r²SCAN gives Sc5SbS4 (Immm) a mass per unit volume of 4.10 g/cm^3, a formation energy with respect to competing phases of 81 meV per atom, a cohesive energy per atom of 5.30 eV/atom and a density of states at the Fermi energy of 0.50 per eV per atom.
r2SCAN+rVV10 gives As2MgNd2O2Zn (P-4m2, tetragonal) a mass per unit volume of 6.19 g/cm^3 and a formation energy with respect to competing phases of 96 meV per atom.